Within DFT-r2SCAN, a neutral S vacancy (next to 1 Hf and 2 V) in a sheet of HfVS2Se2 (calculated in a cell of 36 atoms) (remark: doubtful) is found to have a vacuum work function of 5.7 eV.

The (010) surface of AgTeSe4 (No. 13) (7.9 Å thick film) was studied in DFT-PBEsol, where its avg. NN distance rNN equals 2.473 Å, its separation of the film's two opposite outermost atomic planes equals 6.777 Å and its minimum atomic pair distance r_min equals 2.308 Å.

Within DFT-PBEsol, Co12HfTiSi8 (No. 187) is found to have an average volume per atom of 11 Å^3/atom.

Within DFT-PBEsol, the neutral Cu self-interstitial in CuGa4Al (No. 140) (calculated in a cell of 24 atoms) is found to have a DOS within ~0.4 eV of EF of 0.323 states/eV per atom.